DFT results

optB86b-vdW on r2SCAN geometries predicts that Ge in solid solution in niobium carbide (Fm-3m, No. 225) (chemical-potential range limited by precipitation of the pure elements or by vacancies forming spontaneously, without other compounds as competing phases) (remark: not checked against measurements; this route is in doubt) has an equilibrium interstitial diffusion activation energy Q in the Nb-rich limit, measured from its lowest-energy site of 7.83 eV and an equilibrium interstitial diffusion activation energy Q in the C-rich limit, measured from its lowest-energy site of 7.96 eV.
HSE06 on r2SCAN+rVV10 geometries predicts that P42/nmc tetragonal ZrO2 containing 6.25% silicon and 6.25% tin on the metal sites (σ = 0, single SQS configuration, Zr28Si2Sn2O64) (remark: not checked against measurements) has a calculated energy gap (counting any defect levels) of 5.23 eV.
r2SCAN+rVV10 predicts that the reaction N2H4 → NHNH2* + H* (dissociative adsorption) on uncovered Au(111) surface (surface supercell of 1.16 nm²) has a ZPE contribution to the surface reaction barrier Ea, referenced to the adsorbed reactant of -0.27 eV, a ΔE_ZPE of the TS with respect to the separated reactants of -0.21 eV, a zero-point correction to E_ads before reaction of 0.06 eV and a ΔZPE of reaction (separated reactants → product) of -0.13 eV.
HISS gives N on C's site next to interstitial N in 4H-SiC (P63mc) (on the quasi-cubic site of C, net spin 0 μB at charge +2 and 1 μB at charge +1) (remark: the pair isn't bound at some charges; such values missed their lab check) a PL FWHM (0 K, electron capture, initial charge +2) of 0.51 eV.
r2SCAN + T-matrix and Boltzmann transport predicts that Au at the Ga position in indium gallium zinc oxide (R3m, No. 160) (ordered approximant, 1×10²⁶ neutral defects/m³) (remark: this method missed its lab check; the real, disordered material conducts heat much less well) has a mode-averaged phonon-defect scattering rate at 2 THz with only the interatomic force constants (IFCs) perturbed of 11 ns⁻¹.
LC-ωPBE-D3(BJ)/SMD//B3LYP-D4 gives OH⁻ attack on a Ge(SiH3)(OH)2-SiH3 cluster representing SiGe with Ge–Si bond rupture in aqueous medium (2 additional explicit H₂O, etchant at 1 mol L⁻¹, associative reaction path) (remark: this method missed its lab check) a relative Gibbs energy of the post-reaction complex (25 °C, separated reactants as zero) of -23.0 kJ/mol.
r²SCAN gives Sb on Si's site near the interface of SiO2 on Si0.75Ge0.25(001) strained to Si (1.7 Å deep in the a-SiO2 layer measured from interface 1, bonded to 4 O) (remark: one site in one model; shallow levels aren't counted; includes a wider rearrangement of the stack) a thermodynamically stable charge state for EF at the Si0.75Ge0.25 valence band maximum of 0.00 e and a stable charge q at the Si0.75Ge0.25 conduction-band edge Fermi level position of -1 e.
r2SCAN ΔSCF on r2SCAN+rVV10 geometries gives an N atom (bonded to 2 C and Si; accepting an H bond from O) of intact adsorbed SiH2(NEt2)2 on monoclinic ZrO2(-111) hydroxylated to 4.5 bridged OH groups/nm² (coverage = 0.75/nm2) (remark: its lab check passed, but had no case like this; a bond of the surface opens) a N 1s binding energy (referenced to the vacuum level of the adsorbate-free surface, calibrated to one measured line) of 402.86 eV.
r²SCAN gives interstitial Cr in MgZn3Se4 (P-43m) (an ordered alloy) a closest chromium–selenium distance, charge state +2 of 2.68 Å and a closest chromium–selenium distance, charge state +1 of 2.49 Å.
r2SCAN+rVV10//rev-vdW-DF2 gives CHOH adsorbed on the Mo(321) surface with 1.8 preadsorbed acetylacetonate ligands per nm² (1.67 nm² cell, acac: acetylacetonate) (remark: the same calculation in rev-vdW-DF2 missed its lab check on clean surfaces; the layer has a lower arrangement that the search missed; the clean surface's cell may differ in width) a ΔΔE_ads vs. clean surface (positive = weaker binding) of 0.00 eV.
HSE06 on r2SCAN geometries gives an In atom (bonded to 6 O; 3.32 Å from the defect) at interstitial H (charge +1; as a hydroxyl; nearest metals Zn at 2.3 Å, Ga at 2.4 Å, In at 2.6 Å, Ga at 3.0 Å and In at 3.0 Å) in amorphous 3:2:1 indium-gallium-zinc oxide (remark: such values missed their lab check, which had only other elements; a learned potential made the glass) a ¹¹⁵In NQCC (C_Q) of 267 MHz.
ωB97M-V/SMD//B3LYP-D4 gives the aqueous-phase oxidation of Si(GeH3)(OH)2-GeH3 (a model cluster for SiGe) with H2SO5 at the Si-Ge bond (microsolvated by 3 additional waters, 1 M etchant with its components preassociated, oxidation via a stepwise route) (remark: this method missed its lab check) a ΔEel(separated reactants → reactant complex) of -49.2 kJ/mol, an Eel(TS1) − Eel(separated reactants) for Si–O bond formation with H transfer of 5.0 kJ/mol, an electronic energy of the adduct intermediate relative to the separated reactants of -10.6 kJ/mol, an electronic energy of the second transition state relative to the separated reactants (Ge-O forms, Si-Ge breaks, O-O breaks and 2 H transfers) of 30.0 kJ/mol and a product complex (PC) electronic energy relative to infinitely separated reactants of -537.3 kJ/mol.